First-principles data

## P$_{4}$SiSnZn$_{2}$ (I$\bar{4}$), n-type carriers
r²SCAN with spin–orbit coupling results
thermopower at 600 K for a doping level of 1e+18 cm⁻³: -523 uV/K
thermopower at 600 K for a doping level of 1e+19 cm⁻³: -331 uV/K
thermopower at 600 K for a doping level of 1e+20 cm⁻³: -182 uV/K
thermopower at 600 K for a doping level of 1e+21 cm⁻³: -100 uV/K

## KB$_{5}$O$_{6}$(OH)$_{4}$·2H$_{2}$O (Aea2), n-type carriers
HSE06 with spin–orbit coupling results
thermopower at 600 K for a doping level of 1e+18 cm⁻³: -516 uV/K
thermopower at 600 K for a doping level of 1e+19 cm⁻³: -320 uV/K
thermopower at 600 K for a doping level of 1e+20 cm⁻³: -142 uV/K

## LaNbO$_{4}$ (P2/c), hole transport
HSE06 with spin–orbit coupling results
thermopower at 600 K for a doping level of 1e+18 cm⁻³: 729 uV/K
thermopower at 600 K for a doping level of 1e+19 cm⁻³: 532 uV/K
thermopower at 600 K for a doping level of 1e+20 cm⁻³: 337 uV/K
thermopower at 600 K for a doping level of 1e+21 cm⁻³: 164 uV/K

## AuCsSe$_{3}$ (C2/c), n-type carriers
r²SCAN with spin–orbit coupling results
thermopower at 600 K for a doping level of 1e+18 cm⁻³: -525 uV/K
thermopower at 600 K for a doping level of 1e+19 cm⁻³: -333 uV/K
thermopower at 600 K for a doping level of 1e+20 cm⁻³: -183 uV/K
thermopower at 600 K for a doping level of 1e+21 cm⁻³: -98 uV/K

## AsNa$_{3}$ (P6$_{3}$/mmc), hole transport
r²SCAN with spin–orbit coupling results
remark: The undoped crystal's own electrons and holes change the coefficient by 10 μV/K or more up to 10¹⁸ per cm³ at 600 K and up to 10¹⁹ at 900 K, and the second set's often at heavier doping and lower temperature too. Those values, of which some even have their sign reversed, hang on the gap, and on giving electrons and holes the same relaxation time. r2SCAN usually makes a gap too narrow. HSE06 gives these bands a gap of 0.66 eV
thermopower at 600 K for a doping level of 1e+18 cm⁻³: 618 uV/K
thermopower at 600 K for a doping level of 1e+19 cm⁻³: 519 uV/K
thermopower at 600 K for a doping level of 1e+20 cm⁻³: 328 uV/K
thermopower at 600 K for a doping level of 1e+21 cm⁻³: 161 uV/K

## ordered Ga$_{0.25}$Al$_{0.75}$N (Pmn2$_{1}$), hole transport
HSE06 with spin–orbit coupling results
thermopower at 600 K for a doping level of 1e+18 cm⁻³: 681 uV/K
thermopower at 600 K for a doping level of 1e+19 cm⁻³: 484 uV/K
thermopower at 600 K for a doping level of 1e+20 cm⁻³: 295 uV/K
thermopower at 600 K for a doping level of 1e+21 cm⁻³: 153 uV/K

## SrYAgSe2S (Cmcm), electrons
HSE06 with spin–orbit coupling results
thermopower at 600 K for a doping level of 1e+18 cm⁻³: -534 uV/K
thermopower at 600 K for a doping level of 1e+19 cm⁻³: -338 uV/K
thermopower at 600 K for a doping level of 1e+20 cm⁻³: -159 uV/K
thermopower at 600 K for a doping level of 1e+21 cm⁻³: -52 uV/K

## Al$_{2}$As$_{4}$CaSr$_{2}$ (C2/m), n-type carriers
r²SCAN with spin–orbit coupling results
remark: The undoped crystal's own electrons and holes change the coefficient by 10 μV/K or more up to 10¹⁸ per cm³ at 600 K and up to 10¹⁹ at 900 K, and the second set's often at heavier doping and lower temperature too. Those values hang on the gap, and on giving electrons and holes the same relaxation time. r2SCAN usually makes a gap too narrow. HSE06 gives these bands a gap of 0.78 eV
thermopower at 600 K for a doping level of 1e+18 cm⁻³: -462 uV/K
thermopower at 600 K for a doping level of 1e+19 cm⁻³: -305 uV/K
thermopower at 600 K for a doping level of 1e+20 cm⁻³: -140 uV/K
thermopower at 600 K for a doping level of 1e+21 cm⁻³: -49 uV/K

## Ga$_{3}$N$_{5}$Sr$_{3}$ (P$\bar{1}$), n-type carriers
HSE06 with spin–orbit coupling results
thermopower at 600 K for a doping level of 1e+18 cm⁻³: -401 uV/K
thermopower at 600 K for a doping level of 1e+19 cm⁻³: -211 uV/K
thermopower at 600 K for a doping level of 1e+20 cm⁻³: -70 uV/K

## BaTiOF4 (Pbcm), holes
r²SCAN with spin–orbit coupling results
thermopower at 600 K for a doping level of 1e+18 cm⁻³: 750 uV/K
thermopower at 600 K for a doping level of 1e+19 cm⁻³: 551 uV/K
thermopower at 600 K for a doping level of 1e+20 cm⁻³: 352 uV/K
thermopower at 600 K for a doping level of 1e+21 cm⁻³: 150 uV/K

## BaPdTe (I4$_{1}$md), hole transport
HSE06 with spin–orbit coupling results
thermopower at 600 K for a doping level of 1e+18 cm⁻³: 630 uV/K
thermopower at 600 K for a doping level of 1e+19 cm⁻³: 433 uV/K
thermopower at 600 K for a doping level of 1e+20 cm⁻³: 243 uV/K
thermopower at 600 K for a doping level of 1e+21 cm⁻³: 92 uV/K

## CaLi$_{2}$O$_{4}$Si (I$\bar{4}$2m), n-type carriers
HSE06 with spin–orbit coupling results
thermopower at 600 K for a doping level of 1e+18 cm⁻³: -494 uV/K
thermopower at 600 K for a doping level of 1e+19 cm⁻³: -298 uV/K
thermopower at 600 K for a doping level of 1e+20 cm⁻³: -124 uV/K

## ClF$_{6}$Na$_{3}$Sn$_{2}$ (R$\bar{3}$c), hole transport
HSE06 with spin–orbit coupling results
thermopower at 600 K for a doping level of 1e+18 cm⁻³: 742 uV/K
thermopower at 600 K for a doping level of 1e+19 cm⁻³: 544 uV/K
thermopower at 600 K for a doping level of 1e+20 cm⁻³: 345 uV/K
thermopower at 600 K for a doping level of 1e+21 cm⁻³: 148 uV/K

## defect chalcopyrite ZnGa2Te4 (I-4), holes
r²SCAN with spin–orbit coupling results
thermopower at 600 K for a doping level of 1e+18 cm⁻³: 562 uV/K
thermopower at 600 K for a doping level of 1e+19 cm⁻³: 367 uV/K
thermopower at 600 K for a doping level of 1e+20 cm⁻³: 187 uV/K
thermopower at 600 K for a doping level of 1e+21 cm⁻³: 67 uV/K

## rhombohedral double perovskite Ba$_{2}$BiO$_{6}$Ta, n-type carriers
HSE06 with spin–orbit coupling results
thermopower at 600 K for a doping level of 1e+18 cm⁻³: -621 uV/K
thermopower at 600 K for a doping level of 1e+19 cm⁻³: -424 uV/K
thermopower at 600 K for a doping level of 1e+20 cm⁻³: -236 uV/K
thermopower at 600 K for a doping level of 1e+21 cm⁻³: -95 uV/K

## LaMoO$_{6}$Sc (P312), n-type carriers
HSE06 with spin–orbit coupling results
thermopower at 600 K for a doping level of 1e+18 cm⁻³: -757 uV/K
thermopower at 600 K for a doping level of 1e+19 cm⁻³: -559 uV/K
thermopower at 600 K for a doping level of 1e+20 cm⁻³: -362 uV/K
thermopower at 600 K for a doping level of 1e+21 cm⁻³: -182 uV/K

## cubic MgO$_{2}$, n-type carriers
HSE06 with spin–orbit coupling results
thermopower at 600 K for a doping level of 1e+18 cm⁻³: -863 uV/K
thermopower at 600 K for a doping level of 1e+19 cm⁻³: -665 uV/K
thermopower at 600 K for a doping level of 1e+20 cm⁻³: -466 uV/K
thermopower at 600 K for a doping level of 1e+21 cm⁻³: -268 uV/K

## CaGe$_{2}$MgO$_{6}$ (C2/c), n-type carriers
HSE06 with spin–orbit coupling results
thermopower at 600 K for a doping level of 1e+18 cm⁻³: -468 uV/K
thermopower at 600 K for a doping level of 1e+19 cm⁻³: -273 uV/K
thermopower at 600 K for a doping level of 1e+20 cm⁻³: -107 uV/K

## Li$_{4}$NbO$_{12}$Ta$_{3}$ (R3), n-type carriers
HSE06 with spin–orbit coupling results
thermopower at 600 K for a doping level of 1e+18 cm⁻³: -777 uV/K
thermopower at 600 K for a doping level of 1e+19 cm⁻³: -578 uV/K
thermopower at 600 K for a doping level of 1e+20 cm⁻³: -380 uV/K
thermopower at 600 K for a doping level of 1e+21 cm⁻³: -184 uV/K

## CuAuAl2O4 (P-6m2), electrons
HSE06 with spin–orbit coupling results
thermopower at 600 K for a doping level of 1e+18 cm⁻³: -577 uV/K
thermopower at 600 K for a doping level of 1e+19 cm⁻³: -380 uV/K
thermopower at 600 K for a doping level of 1e+20 cm⁻³: -195 uV/K
thermopower at 600 K for a doping level of 1e+21 cm⁻³: -90 uV/K

## PbS (Cmcm), hole transport
HSE06 with spin–orbit coupling results
thermopower at 600 K for a doping level of 1e+18 cm⁻³: 556 uV/K
thermopower at 600 K for a doping level of 1e+19 cm⁻³: 361 uV/K
thermopower at 600 K for a doping level of 1e+20 cm⁻³: 190 uV/K
thermopower at 600 K for a doping level of 1e+21 cm⁻³: 74 uV/K

## CuGa$_{3}$P$_{2}$Se$_{2}$ (P$\bar{4}$m2), hole transport
HSE06 with spin–orbit coupling results
thermopower at 600 K for a doping level of 1e+18 cm⁻³: 635 uV/K
thermopower at 600 K for a doping level of 1e+19 cm⁻³: 438 uV/K
thermopower at 600 K for a doping level of 1e+20 cm⁻³: 253 uV/K
thermopower at 600 K for a doping level of 1e+21 cm⁻³: 107 uV/K

## BiO$_{3}$Y (Pnma), n-type carriers
r²SCAN with spin–orbit coupling results
thermopower at 600 K for a doping level of 1e+18 cm⁻³: -754 uV/K
thermopower at 600 K for a doping level of 1e+19 cm⁻³: -556 uV/K
thermopower at 600 K for a doping level of 1e+20 cm⁻³: -358 uV/K
thermopower at 600 K for a doping level of 1e+21 cm⁻³: -164 uV/K

## NaPdPS4 (I4/mcm), holes
HSE06 with spin–orbit coupling results
thermopower at 600 K for a doping level of 1e+18 cm⁻³: 634 uV/K
thermopower at 600 K for a doping level of 1e+19 cm⁻³: 437 uV/K
thermopower at 600 K for a doping level of 1e+20 cm⁻³: 246 uV/K
thermopower at 600 K for a doping level of 1e+21 cm⁻³: 101 uV/K